According to LDA, zinc blende carborundum has a total-energy difference E − E_P3m1 of -806.9 meV atom⁻¹.